Calculated properties

r2SCAN+rVV10 gives CoAl(111) (Pm-3m) on a BN(0001) (P63/mmc) substrate a shortest distance across the interface of 2.13 Å and an interface dipole of 0.56 eV.
r2SCAN+rVV10 gives Ni2Ge(101) (Pnma) on a La2Si2O7(001) (P21/c) substrate a shortest distance across the interface of 1.95 Å and an interface dipole of 0.86 eV.
r2SCAN+rVV10 predicts that PdCu3(110) (Pm-3m) on an YPtSb(110) (F-43m) substrate has a shortest distance across the interface of 2.54 Å and an interface dipole of 0.69 eV.
r2SCAN+rVV10 gives Fd-3m LiGa(110) on Pnma CaTiO3(100) a shortest distance across the interface of 1.80 Å and an interface dipole of 0.16 eV.